{"formula": "a free-standing (112) film of 8 cation layers cut from tetragonal (P42/nmc) Hf0.5Zr0.5O2", "case": "indexed on a 3.6 × 3.6 × 5.2 Å cell, Hf and Zr in alternate planes, with 4 H2O taken up on each face per 37 Å² cell", "xc": "r2SCAN+rVV10", "remark": "not checked against measurements; it may have no barrier to the lower form; only metastable", "ΔE vs. bulk m-phase (P21/c) and free H2O at 0 K [meV per cation]": -85.7, "E − E_min (E_min: lowest energy found for this film) [meV per cation]": 70}
{"formula": "bare TiN(100)", "case": "reaction hexyne → C6H9* + H* (by C-H scission, on the surface's metal atoms; hexyne = 3-hexyne), 1.16 nm² cell, gas at 10 Pa", "xc": "transition-state theory on rev-vdW-DF2//r2SCAN+rVV10", "remark": "this method missed its lab check on sticking probabilities; assumes that the H is carried off", "log10(r_net / s⁻¹) per site at 150 °C, competing reactions neglected": -4.1, "log10(r_net / s⁻¹) per site at 250 °C, competing reactions neglected": -3.4, "log10(r_net / s⁻¹) per site at 350 °C, competing reactions neglected": -2.8, "log10(r_net / s⁻¹) per site at 450 °C, competing reactions neglected": -2.4}
{"formula": "amorphous phase of In-Ga-Zn-O with 1:4:1 cation stoichiometry", "case": "O atom (bonded to 3 In at 2.03 to 2.10 Å), defect-free, quenched sample 2", "xc": "HSE06 on r2SCAN geometries", "remark": "such values missed their lab check; a learned potential made the glass", "nuclear quadrupole coupling constant C_Q of ¹⁷O [MHz]": 6.53}
{"formula": "C in an interstitial site of the (112) symmetric tilt grain boundary about [1-10] in θ-CuAl2", "case": "one solute atom per 0.83 nm²", "xc": "GGA-PBEsol", "remark": "not checked against measurements; the fracture surfaces are metastable", "change in Griffith work of interfacial separation per solute atom (Rice-Wang, negative if embrittling), solute at the energetically preferred site on either fracture surface [eV]": -0.05}
{"formula": "(153) cobalt disilicide surface", "case": "fluorite structure, unreconstructed, terrace ending in a whole Si-Co-Si layer, vicinal to (111), second lowest-energy edge termination in PBEsol at midway chemical potentials, whose least coordinated atom is Si with 5 neighbours, stoichiometric", "xc": "r2SCAN+rVV10 on rescaled PBEsol geometries", "remark": "not checked against measurements", "E_surf [J m-2]": 2.45}
{"formula": "thermal ALD of TiSi2 on Si-terminated C54-TiSi2(111) from Ti(CH3)2Cp2, then Si2H6", "case": "doses: 10 Pa for 2 s then 100 Pa for 10 s, with 5 s purges", "xc": "a mean-field microkinetic model on optB88-vdW//rev-vdW-DF2 (worse than guessing on published processes)", "remark": "this model missed its lab check; the model has no sink for the precursor's carbon, so any that stays limits growth; saturation is unsure, as dense layers rebuild the surface; no growth of TiSi2, with solid SiC favoured; that may be false, as this functional puts deposition too far uphill; not yet steady", "net Si deposition per ALD cycle at 400 °C [atoms/nm²]": 0.00, "net Ti deposition per ALD cycle at 400 °C [atoms/nm²]": 0.00}
{"formula": "α-quartz SiO2", "sg": "P3221", "case": "C on Si's site next to Ga on Si's site, charge 0, C1 symmetry, local vibrational mode: the 2nd highest of 2", "xc": "HSE06 at r2SCAN's lattice", "remark": "its lab check passed, but had no case like this", "harmonic wavenumber [cm^-1]": 1441}
{"formula": "clean (0001) surface of ruthenium", "case": "inhibitor layer of thiophene (bound by thiophene → C4H4S*), 1.57 nm² cell, 0.6 molecules per nm²", "xc": "r2SCAN+rVV10", "surface work function [eV]": 4.67}
{"formula": "low-density non-crystalline InGaZnO4 (mass density 4.75 g/cm³)", "case": "In atom (bonded to 5 O at 2.02 to 2.40 Å), defect-free, quenched sample 7", "xc": "LAK on r2SCAN geometries", "remark": "such values missed their lab check, which had only other elements; a learned potential made the glass", "¹¹⁵In C_Q [MHz]": 216}
{"formula": "monoclinic (P21/c) ZrO2 with N on 1.56% of the anion sites and F on 1.56% of the anion sites", "case": "stress-free, Zr32O62NF cell", "xc": "r2SCAN+rVV10", "remark": "not checked against measurements", "bulk modulus (Voigt–Reuss–Hill average) [GPa]": 178, "VRH shear modulus [GPa]": 92}
{"formula": "Zr2Ga", "sg": "I4/mcm", "case": "r2SCAN structure", "xc": "r2SCAN + SOC + Boltzmann transport with a constant mean free path", "remark": "not checked against measurements", "relative resistivity change in a transverse magnetic field (orbital effect, averaged over three axes, B times mean free path of 100 T nm) [%]": 3.1, "relative resistivity change in a transverse magnetic field (orbital effect, averaged over three axes, B times mean free path of 1000 T nm) [%]": 59, "longitudinal orbital magnetoresistance Δρ/ρ at Bℓ = 100 T nm, averaged over three axes [%]": 1.4, "longitudinal orbital magnetoresistance Δρ/ρ at Bℓ = 1000 T nm, averaged over three axes [%]": 22}
{"formula": "Mn in place of one Ta atom 4.6 Å below the Ta(110) surface", "xc": "r2SCAN+rVV10 on rescaled rev-vdW-DF2 geometries", "remark": "the same calculation in rev-vdW-DF2 missed its lab check on pure metals; a lower magnetic state may have been missed", "energy change on replacing one Ta with Mn (free-atom Mn and solid Ta references) [eV]": -3.11}
{"formula": "amorphous In-Ga-Zn oxide (In:Ga:Zn = 2:1:1)", "case": "Zn atom (bonded to 4 O at 1.95 to 2.08 Å), defect-free, quenched sample 6", "xc": "r2SCAN with semicore states", "remark": "such values missed their lab check; a learned potential made the glass", "zinc-67 quadrupolar coupling C_Q [MHz]": 51.1}
{"formula": "elementary step MoO(NH3)Cl2* → MoOCl2* + NH3* on the Mo/N termination of β-Mo2N(001)", "xc": "harmonic transition-state theory on optB88-vdW//rev-vdW-DF2", "remark": "the same calculation in rev-vdW-DF2 missed its lab check on barriers; the program warned about an electronic state", "log10 of the reverse rate coefficient in s⁻¹ per surface site at 300 °C, for unit coverages of the reacting species": 6.8}
{"formula": "HfF4 (100) surface", "case": "reaction Hf(SCH3)3* + F* → Hf vacancy + HfF(SCH3)3(g) at a top Hf atom (originally bonded to 6 F), 1.52 nm² cell", "xc": "HSE06-D3(BJ)//r2SCAN+rVV10", "remark": "not checked against measurements; a state may be metastable", "desorption energy of the volatile etch product [eV]": 3.92}
{"formula": "Ga DB backed by three N atoms near the interface of Si3N4 with the polar faces of GaN", "case": "0.6 Å into the GaN from interface 1, the Ga face, (0001), of GaN against Si3N4, total charge +1, reaction: Ga-H + H on an anion → bare Ga + H2", "xc": "r²SCAN", "remark": "one path at one site in one model; not checked against measurements", "E_initial w.r.t. isolated dangling bond (q = 0) + H2(g) + hole at the GaN VB edge [eV]": -0.97, "ETS relative to isolated DB⁰ + H2(g) + h⁺ at the GaN VBM [eV]": -0.70, "final-state energy relative to the isolated neutral dangling bond, gas-phase H2 and a hole at the GaN VBM [eV]": -1.61}
{"formula": "the aqueous cleavage of the Sn-O bond of Sn(OH)3-OGa(OH)2(H2O) (a cluster model of an oxide of In, Ga, Zn or Sn, such as IGZO or ITO) by F⁻", "case": "3 further explicit waters, etchant at 1 mol/L, a path on which the metal first binds the new group", "xc": "LC-ωPBE-D3(BJ)/SMD//B3LYP-D4", "remark": "this method missed its lab check; the change with temperature is unreliable; the metal has fewer neighbors than in many solids, so may react far more easily than its film; the metal may hold too few waters; ωB97M-V's barriers on metals are below measured ones; forms with a further bridge, which can be much lower, were left out", "log10 of the pseudo-first-order Eyring rate constant per bond in s⁻¹ at 80 °C and 1 mol/L etchant": 5.7}
{"formula": "gas-phase reaction MoO2HBr → MoO2 + HBr", "xc": "PBE0-D3(BJ)", "remark": "not checked against measurements", "ΔH(298 K) of reaction [kJ mol⁻¹]": 307.9, "reaction entropy change at 298 K, 1 bar [J/(mol K)]": 148}
{"formula": "gaseous RhH", "case": "name: rhodium monohydride", "xc": "ωB97M-V//ωB97X-D3(BJ)", "remark": "not checked against measurements", "vertical IE [eV]": 8.29, "AIE [eV]": 8.26, "EA_vert [eV]": 0.78, "electron affinity (adiabatic) [eV]": 0.78, "anion VDE [eV]": 0.78}
{"formula": "SiH3(NMe2) adsorbed on hydroxylated monoclinic HfO2(001), with 7.6 bridging OH per nm²", "case": "coverage 0.95 per nm², intact", "xc": "RPBE-D3//r2SCAN+rVV10", "remark": "not checked against measurements; partly dissociated, with a bond stretched by over 18%", "E_ads (negative for stable adsorption) [eV]": -0.55}
{"formula": "4H-silicon carbide", "case": "(B_{C}–F_{i}) defect complex, 4H polytype, charge +1, spin 1/2, on the quasi-cubic site of C, about Cs symmetry, nucleus: C with 4 Si at 1.87 to 1.92 Å, 3.15 Å from the atom with the most spin, mean of 2 alike", "xc": "DD-PBE0 on HSE06 geometries", "carbon-13 contact hyperfine coupling [MHz]": 2.36, "b(¹³C) (where A∥ = a + 2b) [MHz]": 3.78, "spin-up minus spin-down electron count in the atom's Voronoi cell [electrons]": 0.031}
{"formula": "fully passivated Ge(100)-2×1 with one OH on each dimer atom along one side of the row and one H on each along the other", "case": "band of the torsion of CH3 bonded to C (mixed with the skeletal bend at N bonded to two C and Hf; 2 modes per cell) at the reacting site after the step O-H* + Hf(NEtMe)4 → O-Hf(NEtMe)3* + HNEtMe, 1.3 nm² cell", "xc": "r2SCAN+rVV10", "remark": "the product may have lower forms", "mean harmonic wavenumber weighted by IR intensity [cm^-1]": 333, "vibrational wavenumber in the harmonic approximation with hydrogen exchanged for deuterium [cm^-1]": 277}
{"formula": "pristine (111) facet of Rh", "case": "ordered monolayer of the thiol C4H10S (R-SH → RS* + ½ H2, R = butyl), 4.6 molecules per nm², 2 per cell", "xc": "rev-vdW-DF2", "remark": "this kind of calculation missed its lab check", "z_max(molecules) − z_max(uncoated surface), excluding H atoms [Å]": 6.1}
{"formula": "polar orthorhombic (Pca21) HfO2 with Ca on 3.12% of the cation sites and compensating vacancies on 1.56% of the O sites", "case": "(111) film at +2% biaxial strain, one quasi-random Hf31CaO63 cell, uniform polarization reversal through the tetragonal structure", "xc": "HSE06 on r2SCAN+rVV10 geometries", "remark": "not checked against measurements; the tetragonal structure is no minimum here, so the path may pass by others", "ΔEsw (switching barrier) [meV per formula unit]": 49.3}
{"formula": "alpha-Al2O3", "sg": "R-3c", "case": "In on Al's site, charge +1, spin 1/2, about C1 symmetry, nucleus: Al with 6 O at 1.85 to 1.97 Å, 3.33 Å from the atom with the most spin", "xc": "r2SCAN on HSE06 geometries", "remark": "the sign means little, as η is near 1", "²⁷Al quadrupolar coupling constant [MHz]": -2.01}
{"formula": "pseudomorphic Zr on clean Ti-terminated TiN(111)", "case": "1 monolayer", "xc": "r2SCAN+rVV10", "remark": "the slab's magnetism may be an artefact", "work function (WF) [eV]": 4.35, "minimum first-layer–substrate Ti distance [Å]": 3.09, "absolute value of the Hirshfeld-projected spin moment per atom, top layer [μB]": 0.57, "top-layer d-band center, εd − EF [eV]": 1.63}
{"formula": "clean Si(001)-2×1, strained by −3.0% in its plane", "case": "reaction Al (adatom) + Si (top layer) → Al (top layer) + Si (adatom) (incorporation of an adatom), 2.22 nm² cell", "xc": "rev-vdW-DF2//r2SCAN+rVV10", "remark": "not checked against measurements; includes a rearrangement of the surface", "E_incorp (negative if energetically favourable) [eV]": 0.08}
{"formula": "clean (110) surface of tungsten", "case": "H2 adsorbed on a full inhibitor layer of butanethiol (bound by BuSH → C4H9* + S* + ½ H2; 2.7 per nm²), 1.48 nm² cell", "xc": "r2SCAN+rVV10", "supercell dipole moment change due to adsorption, positive when the positive end points to the vacuum [e Å]": -0.01, "adsorption-induced change in work function, ΔW [eV]": 0.00, "zero-point correction to the adsorption energy, ΔE_ZPE [eV]": 0.04, "ΔS_ads^harm at 250 °C, 1 bar [J/(mol K)]": -60}
{"formula": "antipolar orthorhombic (Pbca) ZrO2 with Y on 6.25% of the cation sites and compensating vacancies on 1.56% of the O sites, with the dopants filling adjacent cation planes in turn, normal to the polar phase's c axis", "case": "stress-free, Zr30Y2O63 cell", "xc": "LDA", "shortest axis of the pseudocubic unit cell [Å]": 5.004, "middle pseudocubic lattice parameter [Å]": 5.057, "longest pseudocubic lattice constant [Å]": 5.217}
{"formula": "gas-phase dissociative ionization e⁻ + RuCp(CO)2 → RuCp(CO) + CO⁺ + 2 e⁻", "xc": "B2GP-PLYP-D3(BJ)//ωB97X-D3(BJ)", "remark": "not checked against measurements", "reaction threshold energy from thermochemistry at 0 K [eV]": 16.54}
{"formula": "a-Si3N4 with 4.3 NH2/nm² and 4.3 NH/nm²", "case": "reaction [C2H2O2]H* + RuO4 → [C2H2O2]ORuO2(OH)* at a full inhibitor layer of acetic acid (bound by AcOH + NH2* → C2H3O2* + NH3; 4.3 per nm²), 1.16 nm² cell, gas at 10 Pa", "xc": "transition-state theory on r2SCAN+rVV10", "remark": "not checked against measurements; from a constrained structure, not a true saddle; its edge-sharing tetrahedra may be unusually reactive; one patch of a glass that a learned potential made; the slab has a lower form; with estimated vibrations", "Arrhenius parameter Ea for the rate constant from the adsorbed state at 250 °C [eV]": 1.00, "log10 of the frequency factor for reaction of the adsorbed molecule in s⁻¹ at 250 °C": 11.4, "log10 of the first-order rate constant for reaction of the adsorbed species, in s⁻¹, at 250 °C": 1.7, "log10 of the back-reaction rate constant in s⁻¹ at 250 °C": -2.1, "log10 of the reaction probability at 250 °C": -8.4}
{"formula": "ditantalum nitride", "sg": "P-31m", "case": "F_{i} diffusion", "xc": "r2SCAN+rVV10 on rescaled r2SCAN geometries", "remark": "not checked against measurements; reaching this path from the most stable site may cost more", "Em (3D diffusion, without ZPE) [eV]": 1.25, "energy barrier to diffusion in 3D with zero-point vibrational energy from r2SCAN [eV]": 1.23}